hexagonal WMoS$_{4}$ in P$\bar{6}$m2; GFN1-xTB (tight binding) (remark: doubtful: it relaxed to a cell whose proportions differ from the given one's by over 8%); V/N: 17.3 Å3/atom
monoclinic LiAg$_{2}$ in P2/m, (001) face, 20.2 Å film; DFT-LDA; surface energy γ: 1.02 J/m2
Au4Zn3Cd in R-3m; PET-MAD-S 1.6 (machine-learned potential); mixing energy relative to AuCd and AuZn in the R$\bar{3}$m structure: 25.84 meV per atom
C15 HfZn2 in Fd-3m, Zr substituting for Hf, 1 in 8; r2SCAN meta-GGA; ΔE$_{sub}$: -0.22 eV
orthorhombic Na$_{2}$Si$_{2}$Se$_{5}$ in Cmcm, neutral silicon monovacancy (site 2 of 2), 36-atom cell, from the pure elements; DFT (PBE) (remark: doubtful: it includes the strain energy of another functional's geometry); energy of formation: 3.78 eV
fcc In, (001) face, 7.2 Å film; DFT (PBEsol) (remark: doubtful); average DOS within approximately ±0.2 eV of the Fermi level: 0.395 states/eV per atom
tetragonal Hf$_{3}$Zr$_{4}$C$_{2}$N$_{5}$ in I4mm; SCAN; average DOS within approximately ±0.4 eV of the Fermi level: 0.252 states/eV per atom
monoclinic Ru$_{5}$Rh in C2/m, (100) face, 19.6 Å film; DFT (PBE) (remark: doubtful: it includes the strain energy of another functional's geometry); surface energy γ: 2.55 J/m2
tetragonal RuCuAl$_{4}$ in P4/mmm, (101) face, 13.4 Å film; DFT-LDA (remark: doubtful: it includes the strain energy of another functional's geometry); surface energy γ: 1.42 J/m2
tetragonal Rb$_{2}$HfI$_{5}$Cl in I4mm; r²SCAN+D3(BJ)-ATM (remark: doubtful: it includes the strain energy of another functional's geometry); mixing energy relative to Rb$_{2}$HfCl$_{6}$ and Rb$_{2}$HfI$_{6}$ in the Fm$\bar{3}$m structure: 9.608 meV per atom
orthorhombic CsNC in Amm2, (010) face, 17.2 Å film; HSE06 hybrid DFT; VBM depth below vacuum: 6.76 eV
monoclinic Ge$_{3}$SiO$_{8}$ in C2/m, bismuth-on-germanium substitution (site 2 of 2), 16.7% Bi; r2SCAN meta-GGA (remark: doubtful); total spin moment per cell: 0.500 Bohr magnetons; largest atomic spin magnetic moment: 0.105 Bohr magnetons
Ca2As5P in Cm; PET-OMAD-S (machine-learned potential); incompressibility: 47 GPa
hexagonal diamond (C); DFT (PBEsol); calculated direct gap E$_{g}$,dir: 4.914 eV; vs experiment: C (diamond, Fd-3m): smallest direct gap 7.02 eV (single crystal, 295 K, reflectance)
wurtzite AlN in P63mc, (10-10) surface, 8.1 Å film; PBE0@PBE; calculated band gap: 4.55 eV; vs experiment: bulk AlN (P63mc): band gap 6.28 eV
tetragonal Na$_{4}$MgTe$_{2}$Br$_{2}$ in I4/mmm; DFT-LDA; V/N: 25.5 Å3/atom
tetragonal Zn$_{3}$SiO$_{5}$ in P4/nmm; rigid-ion Morse (force field); V/N: 10.4 Å3/atom
In3Ga3S2Se4 in Cm, sheet, 2 layers; PBE+D3(BJ) (remark: doubtful); E$_{vac}$ − E$_{CBM}$: 4.30 eV
orthorhombic BaCuO$_{2}$ in Cmcm; PBEsol+D3(BJ); average DOS within approximately ±0.4 eV of the Fermi level: 0.182 states/eV per atom
theta-Al$_{2}$O$_{3}$, (110) face, 11.4 Å film; r2SCAN meta-GGA; VBM depth below vacuum: 6.74 eV
CoAg2Al3 in P3m1, Cd substituting for Al (site 3 of 3), 1 in 12; DFT (PBE); average DOS within approximately ±0.4 eV of the Fermi level: 0.468 states/eV per atom; spin polarisation of the electronic states near the Fermi level: -19.41 %; total spin moment per cell: 2.845 Bohr magnetons; largest atomic spin magnetic moment: 0.732 Bohr magnetons
hexagonal WSiC$_{2}$ in P6$_{3}$mc, aluminum-on-silicon substitution, 1 in 8; DFT (PBE); average DOS within approximately ±0.4 eV of the Fermi level: 0.392 states/eV per atom
tetragonal ThCu$_{2}$Si$_{2}$ in I4/mmm, neutral copper monovacancy, 25-atom cell; DFT (PBEsol); average DOS within approximately ±0.4 eV of the Fermi level: 0.308 states/eV per atom
face-centered cubic Li, neutral carbon in an interstitial position, 36-atom cell; DFT (PBEsol); average DOS within approximately ±0.4 eV of the Fermi level: 0.462 states/eV per atom